1. 3C-silicon carbide, hafnium substitutional on silicon (Hf_Si), neutral, 1e20 defects/cm³: r²SCAN + T-matrix and Boltzmann transport (remark: this method missed its lab check) phonon thermal conductivity at room temperature with the defect's mass mismatch but unchanged force constants 180 W/(m K), κ_lat at room temperature with the defect modeled as a pure force-constant perturbation 297 W/(m K)
2. alpha-Al2O3 (R-3c), Ga on Al's site, charge -2, Ga relaxed off the site, no free-carrier scattering, averaged over directions: PBEsol (partly with r²SCAN force constants) + T-matrix and Boltzmann transport (remark: the same calculation in r2SCAN missed its lab check on dopants that give free carriers; the defect's scattering is probably a little low; may not be converged in the phonon mesh) lattice thermal conductivity κ_L (300 K, 1e17 defects/cm³) 36.4 W/(m K), 300 K lattice thermal conductivity at a defect density of 1E18 cm-3 36.2 W/(m K), lattice thermal conductivity at room temperature for a defect concentration of 1 × 10¹⁹ cm⁻³ 34.2 W/(m K), phonon thermal conductivity at room temperature and a defect density of 1 × 10²⁰ cm⁻³ 25.0 W/(m K), k_L (300 K, defect conc. 1e21 cm⁻³) 11.7 W/(m K)
3. AlN (aluminum nitride), vanadium substitutional on aluminum, neutral, 2 unpaired electrons, 1e20 defects/cm³, averaged over directions: r²SCAN + T-matrix and Boltzmann transport (remark: this method missed its lab check; leaves out scattering by the defect's spin or reorientation) phonon thermal conductivity at room temperature with the defect's mass mismatch but unchanged force constants 246 W/(m K), κ_lat at room temperature with the defect modeled as a pure force-constant perturbation 251 W/(m K)
4. C (Fd-3m), Mo on C's site, charge +1, 1 unpaired electron, no free-carrier scattering, 1e20 defects/cm³: PBEsol (partly with r²SCAN force constants) + T-matrix and Boltzmann transport (remark: the same calculation in r2SCAN missed its lab check on dopants that give free carriers; leaves out scattering by the defect's spin or reorientation; rough, as its electronic state depends on the k-points; sensitive to a small gap between the defect's levels) phonon thermal conductivity k_ph at room temperature for a Casimir length of 20 nm 59.9 W/(m K), phonon thermal conductivity k_ph at room temperature for a Casimir length of 100 nm 146 W/(m K), phonon thermal conductivity k_ph at room temperature for a Casimir length of 1000 nm 238 W/(m K)
5. ZnInGaO4 (R3m), ordered model, averaged over directions: r²SCAN + Boltzmann transport (3- and 4-phonon and isotope scattering) (remark: not checked against measurements; the real, disordered material conducts heat much less well) phonon thermal conductivity k_ph at room temperature for a Casimir length of 20 nm 5.77 W/(m K), phonon thermal conductivity k_ph at room temperature for a Casimir length of 100 nm 10.4 W/(m K), phonon thermal conductivity k_ph at room temperature for a Casimir length of 1000 nm 17.7 W/(m K)
6. Si (silicon), interstitial zinc atom (Zn_i), neutral, 1e20 defects/cm³: HSE06 (partly with r²SCAN force constants) + T-matrix and Boltzmann transport (remark: the same calculation in r2SCAN missed its lab check; from a small supercell, whose images affect the defect strongly) lattice thermal conductivity at room temperature with defect scattering from force-constant changes only (defect mass neglected) 132 W/(m K)